Cu(111) clean surface, reaction MoCl3* → MoCl2* + Cl* (further dissociation; following MoCl5 → MoCl4* + Cl* and then MoCl4* → MoCl3* + Cl*; the grafted Mo is bonded to four Cu of the surface), 0.88 nm² cell
functional: r2SCAN+rVV10
Bader charge of reacting Mo (TS): 1.01 e
Bader charge of reacting Cl (TS): -0.56 e

clean α-MoO3(010) surface, ligand transfer O* + CF4 → O-CF3* + F*, which hands F to a top Mo atom (originally bonded to 6 O), 1.29 nm² cell
functional: r2SCAN+rVV10
remark: the slab may be too thin
q_Bader(Mo, reacting atom) at the TS: 2.84 e
q_Bader(O, reacting atom) at the TS: -0.80 e
q_Bader(C, reacting atom) at the TS: 2.58 e
q_Bader(F, reacting atom) at the TS: -0.66 e

β-Si3N4(0001) with 6.0 OH and 6.0 NH per nm², carrying the product of O-H* + MoCl5 → O-MoCl4* + HCl, reaction MoCl4* + H2 → MoHCl3* + HCl, 1.50 nm² cell
functional: r2SCAN+rVV10
remark: the precursor's own reaction is doubtful; the slab has a lower form
q_Bader of the reacting Mo atom at the transition state: 2.13 e
q_Bader of the reacting Cl atom at the transition state: -0.41 e

Mo(110) clean surface, reaction Ru(dmbd)(CO)3 → Ru(dmbd)(CO)2* + CO* (dissociative adsorption; dmbd = 2,3-dimethylbutadiene), 1.12 nm² cell
functional: r2SCAN+rVV10
Bader charge of reacting Mo (TS): 0.60 e
Bader charge of reacting Ru (TS): 0.57 e
Bader charge of reacting C (TS): 0.21 e

methylated a-SiO2 (SiOCH model, 2.8 Si-CH3/nm², 1.4 OH/nm²) after the reaction O-H* + MoOCl4 → O-MoOCl3* + HCl, reaction MoOCl3* + H2 → MoHCl3(OH)*, 1.45 nm² cell
functional: r2SCAN+rVV10
remark: one patch of a glass that a learned potential made; the reference surface relaxed to a lower form; the slab may have a lower form
q_Bader of the reacting Mo atom at the transition state: 2.47 e
q_Bader of the reacting O atom at the transition state: -0.85 e

bare W(110) surface, reaction MoO2(acac)2 → MoO2(acac)* + acac* (MoO2(acac)2 = bis(acetylacetonato)dioxomolybdenum), 1.48 nm² cell
functional: r2SCAN+rVV10
remark: other bonds change too
q_Bader of the reacting Mo atom at the transition state: 1.32 e

Co(0001) clean surface, reaction MoF6 → MoF5* + F* (dissociative adsorption), 0.84 nm² cell
functional: r2SCAN+rVV10
remark: the saddle covers only a later part of the step
Bader charge of reacting Mo (TS): 2.21 e
Bader charge of reacting F (TS): -0.70 e

hydroxylated m-HfO2(-111), OH_t = 2.3 nm⁻² and OH_br = 2.3 nm⁻² (t = terminal, br = bridging), reaction O-MoO2Cl* + H2O → O-MoO2(OH)* + HCl (co-reactant's ligand exchange; following O-H* + MoO2Cl2 → O-MoO2Cl* + HCl; the grafted Mo is bonded to two O of the surface), 1.31 nm² cell
functional: r2SCAN+rVV10
Bader charge of reacting Mo (TS): 2.75 e
Bader charge of reacting Cl (TS): -0.69 e
Bader charge of reacting O (TS): -1.20 e
Bader charge of reacting H (TS): 0.59 e

bare TiN(100), reaction MoCl5 → MoCl4* + Cl* at a full inhibitor layer of benzenethiol (bound by PhSH → C6H5S* + ½ H2; 2.8 per nm²), less one molecule per cell,, 1.78 nm² cell
functional: r2SCAN+rVV10
remark: an unconfirmed saddle; the inhibitors move aside, over an unknown barrier
q_Bader of the reacting Mo atom at the transition state: 1.38 e
q_Bader of the reacting Cl atom at the transition state: -0.66 e

amorphous TiO2 with 4.1 OH per nm², carrying the product of O-H* + MoO2Cl2 → O-MoO2Cl* + HCl, reaction MoO2Cl* + H2 → MoHO2* + HCl, 1.46 nm² cell
functional: r2SCAN+rVV10
remark: one patch of a glass that a learned potential made; the precursor's own reaction is doubtful
q_Bader of the reacting Mo atom at the transition state: 2.60 e
q_Bader of the reacting Cl atom at the transition state: -0.55 e

OH-terminated amorphous Ta2O5 (4.7 OH nm⁻²), reaction O-H* + MoOF4 → O-MoOF3* + HF, 1.27 nm² cell
functional: r2SCAN+rVV10
remark: one patch of a glass that a learned potential made; the slab has a lower form
q_Bader of the reacting Mo atom at the transition state: 2.92 e
q_Bader of the reacting F atom at the transition state: -0.74 e

AlN(0001) fully covered by NH2 and NH3 in a 3:1 ratio, one per top Al site, reaction N-H* + Mo(MeCp)(CO)2(NO) → N-Mo(CO)2(NO)* + MeCpH (Mo(MeCp)(CO)2(NO) = dicarbonyl(methylcyclopentadienyl)(nitrosyl)molybdenum), 1.00 nm² cell
functional: r2SCAN+rVV10
remark: the polar slab has an unscreened field
q_Bader of the reacting Mo atom at the transition state: 1.60 e

clean C54-TiSi2(001), reaction MoCl5 → MoCl4* + Cl* at a full inhibitor layer of pyridine (bound by pyridine → C5H4N* + H*; 3.8 per nm²), less one molecule per cell,, 1.57 nm² cell
functional: r2SCAN+rVV10
remark: the inhibitors move aside, over an unknown barrier; the slab has a lower form
q_Bader of the reacting Mo atom at the transition state: 1.41 e
q_Bader of the reacting Cl atom at the transition state: -0.63 e

(0001)-oriented 4H-SiC whose topmost Si atoms each carry one OH, reaction O-H* + MoF6 → O-MoF5* + HF, 0.98 nm² cell
functional: r2SCAN+rVV10
remark: on the hexagonally stacked one of this polytype's two terraces
q_Bader of the reacting Mo atom at the transition state: 3.16 e
q_Bader of the reacting F atom at the transition state: -0.76 e

amorphous WO3 with 4.1 OH per nm² (a model of tungsten's native oxide), carrying the product of O-H* + MoO2Cl2 → O-MoO2Cl* + HCl, reaction MoO2Cl* + H2 → MoHO2* + HCl, 1.46 nm² cell
functional: r2SCAN+rVV10
remark: one patch of a glass that a learned potential made; the precursor's own reaction is doubtful
q_Bader of the reacting Mo atom at the transition state: 2.58 e
q_Bader of the reacting Cl atom at the transition state: -0.48 e

α-phase Al2O3(0001) surface after hydroxylation, with an areal density of bridging OH of 15.3 nm⁻², reaction O-MoCl4* + H2O → O-MoCl3(OH)* + HCl (co-reactant's ligand exchange; following O-H* + MoCl5 → O-MoCl4* + HCl; the grafted Mo is bonded to one O of the surface), 1.37 nm² cell
functional: r2SCAN+rVV10
Bader charge of reacting Mo (TS): 2.26 e
Bader charge of reacting Cl (TS): -0.74 e
Bader charge of reacting O (TS): -1.18 e
Bader charge of reacting H (TS): 0.62 e